* manganese antimonide (MnSb₄) (space group C2/m): PET-OMat-S (machine-learned potential) bulk elastic modulus 37 GPa